Al₄Ti (No. 166) by PBEsol → resistivity from phonons at 300 K (in the basal plane) 11.29 μΩ cm, resistivity from phonons at 300 K (along c) 48.09 μΩ cm, electron-phonon coupling constant λ 0.563, electrons' mean free path at 300 K 8.295 nm
Pd₅NiV₂ (No. 139) by r2SCAN+rVV10 (remark: doubtful) → density of states within about 0.4 eV of the Fermi level 0.922 states/eV per atom, spin polarisation near the Fermi level 74.54 %, largest spin moment on one atom 1.738 μB, energy of mixing from VPd3 and VNi3 in the Pm-3m structure 27.86 meV/atom